DFT results

compound & symmetry & theory & result \\
\hline
CaPdAl11 & C2/m & r²SCAN & states at the Fermi level per eV per atom of its element (Ca 3d) 0.27; states at the Fermi level per eV per atom of its element (Pd 4d) 0.19; states at the Fermi level per eV per atom of its element (Al 3p) 0.24 \\
Zr₂Pd₉Zn & P4/mmm, No. 123 & r²SCAN & states at the Fermi level per eV per atom of its element (Zr 4d) 0.37; states at the Fermi level per eV per atom of its element (Pd 4d) 0.35; states at the Fermi level per eV per atom of its element (Zn 3d) 0.013 \\